{"formula": "half-Heusler MgPtSb", "xc": "optB88-vdW", "density of electronic states g(E) within roughly 0.2 eV on either side of the Fermi level [states/eV per atom]": 0.415, "Fermi velocity averaged over the Fermi surface [10⁵ m/s]": 8.021, "intraband plasma frequency ωp (isotropic average) [eV]": 6.108, "ρ × λ (directional average) [10⁻¹⁶ Ω m²]": 11.59}
{"formula": "TaNbCr4", "sg": "F-43m", "case": "on the lattice of HfNbCr4", "xc": "DFT-HSE06", "theoretical VBM–CBM gap [eV]": 0.00}
{"formula": "CoPt2Ni", "sg": "No. 10", "case": "-1.2% (001) biaxial strain", "xc": "DFT-r2SCAN", "theoretical VBM–CBM gap [eV]": 0.00}
{"formula": "LaGaF6", "sg": "No. 225", "xc": "SevenNet-l3i5 (machine-learned potential)", "lowest optical-branch frequency at the BZ center (negative for an imaginary mode) [cm^-1]": 21.23}
{"formula": "AgAuBi2O4", "sg": "No. 12", "xc": "SevenNet-0 (machine-learned potential)", "VRH shear modulus G [GPa]": 11.08, "Hill-averaged Young's modulus [GPa]": 30.90, "ω_max(Γ) of the simulation cell [cm^-1]": 555.1, "formation energy referenced to the C2/m phases of AuBiO2 and AgBiO2 [meV atom⁻¹]": -3.066, "VRH Poisson's ratio": 0.394, "longitudinal acoustic velocity (polycrystalline average) [km s⁻¹]": 2.692}
{"formula": "Ba2In3Ge", "sg": "No. 166", "xc": "DFT (LDA)", "lowest optical-branch frequency at the BZ center (negative for an imaginary mode) [cm^-1]": 51.29}
{"formula": "Nb2Pt", "sg": "No. 140", "xc": "DFT-r2SCAN", "enthalpy of formation [eV atom⁻¹]": -0.45}
{"formula": "LaInS2", "sg": "P63/mmc", "xc": "DFT-PBEsol", "remark": "without LO-TO splitting", "highest phonon wavenumber at q = 0 (without LO–TO splitting) [cm^-1]": 257}